We ran DFT-PBE on w-boron nitride(11-20) (d_slab = 5.1 Å) and found that its mean NN distance is 1.465 Å, its slab thickness between the outermost nuclei is 3.727 Å and its minimum atomic pair distance r_min is 1.419 Å.
We ran r2SCAN+D4 on a neutral aluminum-on-gallium antisite defect in Ag2AlGaS4 in I-4, no. 82 (pure-element reservoirs, 32-atom supercell) (remark: doubtful: it includes the strain energy of another functional's geometry) and found that its energy of formation is -1.13 eV.
We ran DFT-PBE on NaLaHfZrO6 in I-4, no. 82 and found that its hole effective mass mh* harmonically averaged over directions is 1.270 m_e.
When ZrTiNbN3(010) in Imm2, no. 44 (d_slab = 4.4 Å) is calculated with DFT-PBE, the vacuum work function is 2.73 eV.